According to PBE+SOC, a sheet of NbWS2Se2 (under +1.6% of biaxial strain in its plane) (remark: doubtful) has a WF of 5.4 eV. At the DFT (PBE) level, Ir1 Ni1 Si2 (space group Pmn21) shows a unit-cell parameter a of 3.477 angstrom, a unit-cell edge length b of 5.265 angstrom and a lattice parameter c of 5.916 angstrom. According to PBE+D3(BJ), Ga3 H2 P3 (space group R3m) has a ΔEf of -0.2 eV atom⁻¹. According to rev-vdW-DF2, a neutral Se vacancy (site 3 of 4) in a sheet of BiSb3Se4Te2 (20-atom cell) has an ionization potential (IP) of 5.2 eV. At the DFT (PBEsol) level, Lu2 Nb1 O8 Ta1 (space group I-4m2) shows a calculated E_gap of 4.2 eV. According to SevenNet-l3i5 (machine-learned potential), a (11-20)-oriented surface of Fe1 Pd1 Si4 (space group R-3m) (5.6 Å thick film) has a γ_surf of 1.4 J/m^2. According to DFT (PBEsol), CuAgIn2S4 (space group Ama2) has a density of 4.918 g/cm³, an average nearest-neighbor distance of 2.340 angstrom, a unit-cell parameter a of 7.937 angstrom, a unit-cell edge length b of 7.913 angstrom, a lattice parameter c of 11.38 angstrom and an average distance between Ag and its 4 nearest neighbours of 2.465 angstrom. At the SCAN level, a sheet of Pb1 S2 Se1 Sn1 (remark: doubtful) shows a WF of 6.6 eV. According to DFT (PBEsol), an Al_Sn center (12-fold site) in Ca3 Rh4 Sn13 (space group Pm-3n) (substituted fraction x = 1/26) has an electronic DOS in a window of about ±0.4 eV centered on the Fermi energy of 0.401 states/eV per atom. At the DFT-LDA level, the (010) surface of TiMo (space group Cmme) (9.1 Å film) shows an average nearest-neighbor distance of 2.592 angstrom, a geometric slab thickness excluding atomic radii of 6.773 angstrom and a shortest interatomic distance d_min of 2.548 angstrom. At the SevenNet-0 (machine-learned potential) level, an In_Mg center (site 3 of 3) in Mg5 Se2 Te3 (space group C2/m) (substituted fraction x = 1/15) shows a ΔE_sub of 1.4 eV. At the DFT (PBE) level, a sheet of Fe4 S1 Se3 (remark: doubtful) shows a WF of 4.3 eV. According to DFT (PBEsol), Tl6SiGeF14 (space group Cmmm) has a conduction-band effective mass of 0.48 m_e. According to MACE-MPA-0 (machine-learned potential), Co3Pd (space group Imm2) has a mean atomic volume of 12 Å³ per atom. According to r2SCAN meta-GGA, a Vac_O^{×} center (site 1 of 3) in Ge1 O8 Si3 (space group Cmmm) (24-atom supercell) has an average outward relaxation of the first-neighbor shell around the defect of -0.062 angstrom and a max. displacement of host atoms of 0.401 angstrom. At the r2SCAN+D4 level, a sheet of calcium hydride bromide (space group P4/nmm) (2-layer slab) shows an ionization potential (IP) of 7.2 eV.